{"formula": "KCa2Ta3O10", "sg": "P21", "xc": "DFT (r2SCAN)", "magnetization M [Bohr magnetons per atom]": 0.00}